Simulation summary

We ran HSE06 on Si on C's site next to Si on C's site in 4H-SiC (P63mc) (4H polytype, charge +1, spin 1/2, on the hexagonal site of C and the hexagonal site of C, about Cs symmetry, nucleus: Si with 4 Si at 2.17 to 2.22 Å, part of the defect and with the most spin, mean of 2 alike) (remark: the isotropic part lacks core polarization) and found that its ²⁹Si Fermi contact term is -27.3 MHz and its axial spin-dipolar term b of the ²⁹Si A-tensor (A∥ = a_iso + 2b) is -27.4 MHz.